Computed values

* YLu$_3$C$_2$F$_4$ in Cm: PET-MAD-S 1.6 (machine-learned potential) bulk modulus K 64 GPa
* Cd2Zn3STe4 in R3m: PET-MAD-S 1.6 (machine-learned potential) bulk modulus K 45 GPa
* BaSrSc2S6 in Cm: DFT-PBEsol bulk modulus K 37 GPa
* Zr$_2$PtPd in Amm2: DFT-PBEsol bulk modulus K 166 GPa